Crystal  Functional  Remark  Result
HfSe3/Bi2Te3 bilayer  HSE06 with r²SCAN's spin-orbit shift  -  calculated band gap of HfSe3 1.05 eV
GeSb2Te4(0001) [R-3m] covered by Al5C3N(0001) [P6_3/mmc]  r²SCAN+rVV10 with HSE06 band edges  -  ΔEv (Al5C3N relative to GeSb2Te4) -0.334 eV; ΔEc (Al5C3N relative to GeSb2Te4) 1.74 eV
Pm-3m MgPd(110) on F-43m CdTe(110)  r²SCAN+rVV10  this method failed a lab check: work of separation  work of separation 1.13 J/m^2
Ni3S2(10-11) [R32]/BaAgP(10-10) [P6_3/mmc]  r²SCAN+rVV10  this method failed a lab check: work of separation  work of separation 0.842 J/m^2
Mo(100) [Im-3m]/ZnO(10-10) [P6_3mc] Schottky contact  r²SCAN+rVV10 with HSE06 band edges  this method failed a lab check: a barrier's change between two metals on one substrate  Ec − EF at the interface -0.0549 eV; EF − Ev at the interface 2.58 eV
HoS(100) [Fm-3m]/Y3Ge5(001) [Fdd2]  r²SCAN+rVV10  -  work of separation 1.28 J/m^2; shortest distance across the interface 2.79 angstrom; work function of HoS minus that of Y3Ge5 -1.96 eV
Au(111) [Fm-3m]/BaCO3(100) [Pnma]  r²SCAN+rVV10  -  shortest distance across the interface 2.50 angstrom; interface dipole barrier 0.684 eV
F-43m ZnS(110) on Fm-3m BaO(100)  r²SCAN+rVV10  -  work of separation 0.584 J/m^2; shortest distance across the interface 1.91 angstrom; interface dipole barrier 1.99 eV